{"formula": "(110) ZnF2", "case": "reaction Zn(CH3COO)* + F* → Zn vacancy + ZnF(CH3COO)(g) at a top Zn atom (originally bonded to 5 F), A = 1.65 nm² per surface cell", "xc": "RPBE//r2SCAN+rVV10", "remark": "not checked against measurements", "desorption energy of the etch product [eV]": 1.84}
{"formula": "MoI4* dissociation to MoI3* + I* on the (110) face of Si-terminated Mo3Si carrying 3.7 N(CH3)2 per nm²", "case": "lateral cell area: 1.35 nm²", "xc": "r2SCAN+rVV10//rev-vdW-DF2", "remark": "the same calculation in rev-vdW-DF2 missed its lab check on clean surfaces' barriers; the layer rearranges into a higher form than its reference, and a lower one may exist; the barrier may be too high, as the path starts above the reactants' lowest state; the search may have missed a lower arrangement of the layer", "activation barrier from the adsorbed reactant [eV]": 1.23}
{"formula": "aqueous-phase reaction of OH⁻ and N(CH3)4⁺ with the silicon cluster model SiH(OH)2-SiH3 that breaks the Si–Si bond", "case": "3 additional explicit water molecules, 1 M preassociated etchant, associative pathway", "xc": "ωB97M-V/SMD//B3LYP-D4", "remark": "this method missed its lab check; no saddle was found, so a constrained structure stands in for it", "electronic energy of the first transition state relative to the separated reactants (Si-O forms) [kJ/mol]": -50.5}
{"formula": "amorphous form of In2O3", "case": "In atom (bonded to 5 O; 2.72 Å from the defect) at interstitial H (charge -1; as a hydroxyl; nearest metals In at 2.6 Å, In at 2.7 Å, In at 2.7 Å, In at 2.8 Å and In at 2.9 Å)", "xc": "DFT-r2SCAN", "remark": "not checked against measurements; a learned potential made the glass; it may ionize in a larger cell; metals trap two of the electrons, and in HSE06 such forms are almost never as stable as charge +1; includes a lasting rearrangement of the glass; without the cell's charged background, about 0.2 eV higher per unit of positive charge; with the core hole its sign may differ", "initial-state In 1s binding-energy shift (relative to its element's mean in the defect-free film) [eV]": 0.18, "initial-state In 1s binding-energy shift (relative to the same atom without the defect) [eV]": -0.05}
{"formula": "gaseous P(NH2)(OtBu)2⁻", "case": "doublet, in loosely held pieces, anion of: aminobis(tert-butoxy)phosphine", "xc": "ωB97X-D3(BJ)", "remark": "the ion is at best metastable", "P-N distance [Å]": 1.771, "shortest P-O distance [Å]": 1.518}
{"formula": "pristine rutile TiO2(110)", "case": "surface Ti atom (bonded to 5 O, and to O of the adsorbate; 1.2 Å below the adsorbate-free surface's top heavy atom; one of 2 alike) beside reacted acetylacetone (enol) (split into C5H7O2 (on Ti) and H (on O)), surface coverage 0.87 nm⁻²", "xc": "PBEsol ΔSCF on r2SCAN+rVV10 geometries", "remark": "other products may be lower; less sure, as electrons probably drifted into a level that the hole pulls down; less sure for a transition metal in a compound", "core-level Ti 2p3/2 binding-energy shift (relative to the substrate's own line) [eV]": 0.17}
{"formula": "amorphous Ga-Zn oxide (Ga:Zn = 1:1)", "case": "O atom (bonded to 2 Ga and 1 Zn; 3.48 Å from the defect) at interstitial H (charge -1; as a hydroxyl; nearest metals Zn at 2.4 Å, Ga at 2.5 Å, Ga at 2.6 Å, Zn at 2.6 Å and Ga at 2.9 Å)", "xc": "HSE06 on r2SCAN geometries", "remark": "such values missed their lab check; a learned potential made the glass; metals trap two of the electrons", "quadrupole coupling C_Q of ¹⁷O [MHz]": 5.54}
{"formula": "aluminum nitride (AlN)", "case": "Ti-Si pair (Ti(Al)–Si(Al)), -1 charge state, S = 3/2, symmetry close to C1", "xc": "DD-PBE0 on HSE06 geometries", "net spin on all the Al atoms [electrons]": 0.58, "net spin on all the N atoms [electrons]": 0.53, "net spin on all the Si atoms [electrons]": 0.03, "net spin on all the Ti atoms [electrons]": 1.86}
{"formula": "aqueous reaction of water with the SiCN model cluster SiF3-NHCH3 that breaks the Si–N bond", "case": "in neat water with 3 additional explicit waters, associative route", "xc": "DLPNO-CCSD(T)/CBS//B3LYP-D4 plus ωB97M-V/SMD solvation", "remark": "this method missed its lab check", "Gibbs energy of the reactant complex relative to the separated reactants (25 °C) [kJ/mol]": 26.4, "Gibbs energy of the first intermediate relative to the separated reactants (adduct, 25 °C) [kJ/mol]": 15.6, "Gibbs energy of the second intermediate relative to the separated reactants (adduct, 25 °C) [kJ/mol]": 28.1, "Gibbs energy of the third intermediate relative to the separated reactants (adduct, 25 °C) [kJ/mol]": -54.0, "Gibbs energy of the fourth transition state relative to the separated reactants (Si-N breaks, 25 °C) [kJ/mol]": -5.1, "Gibbs energy of the product complex relative to the separated reactants (25 °C) [kJ/mol]": -89.9}
{"formula": "dissociation step *CH3OH → *CH3 + *OH on O/Mo(110) with 10.7 O atoms per nm² already on the surface", "case": "lateral cell area: 1.12 nm²", "xc": "harmonic transition-state theory on r2SCAN+rVV10//rev-vdW-DF2", "remark": "the same calculation in rev-vdW-DF2 missed its lab check on clean surfaces' barriers; the layer has a lower arrangement that the search missed", "log10 of the forward rate constant in s⁻¹ (200 °C)": 0.5, "log10 of the forward rate constant in s⁻¹ (300 °C)": 2.8, "log10 of the forward rate constant in s⁻¹ (400 °C)": 4.5, "log10 of the backward rate constant in s⁻¹ (300 °C, per site at unit coverages)": -10.6, "log10 of the reaction probability per collision from the gas (300 °C, if the layer doesn't block it)": -3.7}
{"formula": "α-cristobalite SiO2(101) with 4.9 NH2 per nm²", "case": "etch step (*O)3SiF + HF(g) → (*O)2SiF2 + *OH (HF breaking the Si-O back bond, with a neighbouring group of the surface as the proton's relay), 1.63 nm² slab model", "xc": "HSE06-D3(BJ)//r2SCAN+rVV10 with a ωB97M-V cluster correction", "remark": "not checked against measurements; the surface is metastable, as it has a lower form", "adsorption energy before reaction (negative if bound) [eV]": -0.63, "reaction energy (from the separated reactants to the product) [eV]": -0.31}
{"formula": "aqueous oxidation of the Si-Ge bond of Si(OH)2-Ge on an edge of a ten-atom cage cut from silicon and capped with H, as on a (100) face, with Si elsewhere (a cluster model of SiGe) by peracetic acid", "case": "stepwise oxidative pathway, 1 M etchant, 3 added explicit waters", "xc": "B3LYP-D4/C-PCM", "remark": "this method missed its lab check; ωB97M-V's barriers for Ge and SiGe are far above those from measured etch rates", "Gibbs energy rise at 25 °C (between the two points that set ωB97M-V's barrier) [kJ/mol]": 63.8}
{"formula": "amorphous InGaZnO4 with a low mass density of 5.53 g cm⁻³", "case": "O atom (of a hydroxyl; neighbours Ga at 2.03 Å (which has 5 O), In at 2.08 Å (4 O); H at 0.981 Å; 0.98 Å from the defect) at interstitial H (charge +1; as a hydroxyl; nearest metals Ga at 2.4 Å, In at 2.7 Å, Ga at 2.8 Å, Zn at 2.9 Å and In at 3.5 Å), spectral broadening 1 eV, measured ZnO peak used as the energy calibration standard", "xc": "r2SCAN with half a core hole", "remark": "not checked against measurements; a learned potential made the glass", "peak cross-section of the O K-edge absorption (1st of 3 peaks) [Mb]": 1.03, "peak cross-section of the O K-edge absorption (2nd of 3 peaks) [Mb]": 1.33, "peak cross-section of the O K-edge absorption (3rd of 3 peaks) [Mb]": 0.55}
{"formula": "amorphous In-Ga oxide (In:Ga = 1:1)", "case": "O atom (bonded to 3 Ga; 3.79 Å from the defect) at two interstitial H from a split H2 (charge 0; as one H on metal and a hydroxyl; the metals nearest to either H are In at 1.8 Å, Ga at 2.3 Å, In at 2.7 Å, In at 2.7 Å and In at 2.8 Å)", "xc": "LAK on r2SCAN geometries", "remark": "such values missed their lab check; a learned potential made the glass", "quadrupole coupling C_Q of ¹⁷O [MHz]": 5.71}
{"formula": "H/diamond(001)-(2×1)", "case": "reaction SiH3(g) + H* → SiH4(g) (abstraction by a radical) at a surface C atom, lateral cell area of 1.01 nm²", "xc": "ωB97M-V//r2SCAN+rVV10 with a CCSD(T) cluster correction", "remark": "not checked against measurements", "adsorption energy before reaction (negative if bound) [eV]": -0.19, "reaction energy (from the separated reactants to the separated products) [eV]": 0.68, "reaction energy (from the separated reactants to the adsorbed products, before desorption) [eV]": 0.41, "desorption energy of the gaseous product [eV]": 0.27}
{"formula": "Mg/Ag(100), single adatom at a close-packed step", "xc": "transition-state theory on RPBE with r2SCAN+rVV10's prefactor", "remark": "the same calculation in r2SCAN+rVV10 missed its lab check on barriers; the prefactor is assumed, and may be tenfold off", "rate per path of descending the step by exchange (25 °C) [s⁻¹]": 5.7e+08, "rate per path of descending the step by exchange (100 °C) [s⁻¹]": 3.5e+09, "rate per path of descending the step by exchange (250 °C) [s⁻¹]": 2.8e+10, "rate per path of descending the step by exchange (400 °C) [s⁻¹]": 8.7e+10}
{"formula": "Ca single atom + V_S(top) in free-standing GaS monolayer", "xc": "RPBE on r2SCAN+rVV10 geometries", "remark": "the same calculation in r2SCAN+rVV10 missed its lab check; a lower state that displaces an atom of the sheet isn't counted", "binding energy (at its deepest site, against the free atom, positive if bound) [eV]": 2.04, "energy relative to an adatom on the pristine sheet (at its deepest site) [eV]": -0.93}
{"formula": "amorphous Si2N2O network", "case": "reaction Si-N + HCl → Si-Cl + H-N of one molecule with one Si-N bond, for a single 1.73 Å bond selected for its low transition-state energy, attacked Si coordinated by 1 O and 3 N, leaving N by 3 Si at 93° and 156° to that bond", "xc": "PBE0-D3(BJ) on r2SCAN+rVV10 geometries", "remark": "a learned potential made the glass", "calculated gap of the cell at Γ (before the molecule comes) [eV]": 4.96, "calculated gap of the cell at Γ (with the molecule beside it, before it reacts) [eV]": 4.94}
{"formula": "amorphous InGaZnO_x (In/Ga/Zn molar ratio 1/2/1)", "case": "O atom (bonded to 2 Ga and 1 Zn; 3.32 Å from the defect) at interstitial H (charge +1; as a hydroxyl; nearest metals Ga at 2.5 Å, Zn at 2.5 Å, Zn at 2.6 Å, In at 2.8 Å and Ga at 3.0 Å)", "xc": "LAK on r2SCAN geometries", "remark": "such values missed their lab check; a learned potential made the glass", "quadrupole coupling C_Q of ¹⁷O [MHz]": 4.39}
{"formula": "volume diffusion of gold in copper", "xc": "DFT-PBEsol", "remark": "the same calculation in r2SCAN missed its lab check", "migration barrier of the pair of substitutional Au and a vacancy on Cu sites [eV]": 0.83}
{"formula": "SiBr3I* → SiBr2I* + Br* on Si-terminated HfSi(210) (b < c < a)", "xc": "RPBE//rev-vdW-DF2", "remark": "a lower path, on which other bonds change too, may exist; the barrier may be too low, as DFT didn't follow the whole path; it probably has a faster way to split", "energy of the transition state relative to the gas-phase reactant [eV]": -0.89}
{"formula": "Na-doped ZnTe (F-43m, 6.25% of Zn sites substituted, 1.1×10²¹ cm⁻³)", "case": "regular array of uncharged dopant atoms, r2SCAN+rVV10-optimized cell of the undoped host, spin-orbit effects omitted", "xc": "HSE06 on r2SCAN geometries", "remark": "not checked against measurements", "Fermi level below the valence band edge [eV]": 0.222, "Fermi level below the conduction band edge [eV]": 2.534}
{"formula": "one H2S molecule on free-standing monolayer h-BN with a 16-atom hole (four rings, fused as in pyrene) whose 10 rim atoms each carry one H", "case": "the relaxed defect's two sides differ, and one is called the upper", "xc": "r2SCAN+rVV10", "remark": "r2SCAN+rVV10 missed its lab check on the few such cases measured", "adsorption energy (in its physisorption well on the upper side, negative if bound) [eV]": -0.310}
{"formula": "an extra Ar atom in amorphous TiN", "case": "in one cell, at the most stable site, with nearby atoms Ti 2.68, Ti 2.71, N 2.76, N 2.77, Ti 2.82, Ti 2.89, N 2.93, N 2.94, N 3.06, N 3.07, Ti 3.23, Ti 3.36, Ti 3.37 Å away", "xc": "DFT-r2SCAN", "remark": "a most stable site has a host atom moved to another place, and a lower one may have been missed; a learned potential made the glass", "vibrational frequency of Ar in the fixed host (lowest of three modes) [cm⁻¹]": 152, "vibrational frequency of Ar in the fixed host (middle of three modes) [cm⁻¹]": 193, "vibrational frequency of Ar in the fixed host (highest of three modes) [cm⁻¹]": 222}
{"formula": "Sb-doped ZnTe (F-43m, 6.25% of Te sites substituted, 1.1×10²¹ cm⁻³)", "case": "regular array of uncharged dopant atoms, r2SCAN+rVV10-optimized cell of the undoped host, spin-orbit effects omitted", "xc": "LAK on r2SCAN geometries", "remark": "not checked against measurements", "energy of the conduction valley at L relative to the band edge (undoped host) [eV]": 0.256, "change on doping in the energy of the conduction valley at L relative to the band edge [eV]": -0.025}
{"formula": "Mg/Sb co-substituted anatase TiO2 with 2 Mg and 4 Sb on the Ti sublattice per 12 f.u.", "case": "lowest-energy arrangement identified, zero stress, space group P-1, ideal anatase setting with a ≤ b, monodomain, clamped (constant-strain) response at 0 K", "xc": "DFT (LDA)", "remark": "the same calculation in r2SCAN+rVV10 missed its lab check", "lowest principal static permittivity": 13.4, "middle principal static permittivity": 19.3, "highest principal static permittivity": 28.3}
{"formula": "GaAs", "sg": "F-43m", "case": "interstitial O at the As core of the 30° Shockley partial, Burgers vector 1/6⟨112⟩, line along ⟨110⟩, glide plane (111), core structure: glide set, with its core atoms paired along the line, one defect per 16.0 Å of line", "xc": "HSE06 on r2SCAN geometries", "remark": "the same calculation in r2SCAN missed its lab check in Si", "binding energy to the dislocation (positive if they attract, charge 0) [eV]": 0.83, "binding energy to the dislocation (positive if they attract, charge -2) [eV]": 1.78}
{"formula": "a Ga dangling bond (backed by three N) near the interface of SiO2 on the polar faces of Al0.25Ga0.75N", "case": "0.6 Å into the Al0.25Ga0.75N from interface 1, the metal face, (0001), of Al0.25Ga0.75N against SiO2, total charge 0, reaction: among the atoms of Ga-H + NH3, a step that breaks Ga-H, Ga-O and N-H and forms Al-N, Al-H, Ga-O and H-H", "xc": "DFT-r2SCAN", "remark": "one path at one site in one model; a more direct path may be much lower; the H2 is bound to the site; not checked against measurements", "forward barrier [eV]": 1.92, "reverse barrier [eV]": 0.77}
{"formula": "interstitial O near the interface of Al2O3 on cation-terminated In0.5Ga0.5As(001)", "case": "9.0 Å into the In0.5Ga0.5As from interface 2, the lower cation-terminated (001) face of In0.5Ga0.5As against Al2O3, bonded to 1 As + 1 Ga at charge 0, bonded to 2 Ga + 2 In at charge -2, Fermi level at the VBM of In0.5Ga0.5As, against O2 molecules", "xc": "HISS", "remark": "one site in one model; not checked against measurements", "formation energy (charge 0) [eV]": -1.20}
{"formula": "β-Si3N4(0001) surface terminated with 6.0 NH2 and 6.0 NH per nm²", "case": "gain peak (mostly the wag of BH2 bonded to B and N) in the infrared difference spectrum (after less before, reacting groups only, field normal to the surface, 20 cm-1 line width) of the step N-H* + B2H6 → N-B2H5* + H2, A_cell = 1.5 nm²", "xc": "r2SCAN+rVV10", "remark": "such values missed their lab check in r2SCAN+rVV10; the product may have lower forms", "harmonic wavenumber [cm-1]": 1090}
{"formula": "H-terminated 4H-SiC(0001) (one H per top Si) with 1.0 H per nm² replaced by Br", "case": "reaction H(surface) + HBr(g) → Br(surface) + H2(g), A = 0.98 nm² per surface cell", "xc": "rev-vdW-DF2//r2SCAN+rVV10", "remark": "r2SCAN+rVV10 missed its lab check on metals; on the hexagonally stacked one of this polytype's two terraces", "mean reaction energy (from zero up to this coverage) [eV]": -0.92}
{"formula": "the transition state of the gas-phase protolysis TiCl3I + HI → TiCl2I2 + HCl", "case": "singlet path", "xc": "ωB97X-D3(BJ)", "H-Cl distance (forming bond) [Å]": 1.58, "H-Cl Mayer bond order (forming bond)": 0.40}